When a P atom (in Cl2P; bonded to 2 Cl, and to O of the surface) of reacted PCl3 (split into Cl2P (on Hf and O) and Cl (on Hf)) on bare, unpassivated (1̄11) surface of the monoclinic polymorph of HfO₂ (coverage 0.76 × 10¹⁴ cm⁻²) is calculated with PBEsol ΔSCF on r²SCAN+rVV10 geometries (remark: not checked against measurements; other products may be lower), the P 2p3/2 binding energy shift relative to P bonded to 3 Cl in gas-phase PCl₃ is -1.36 eV.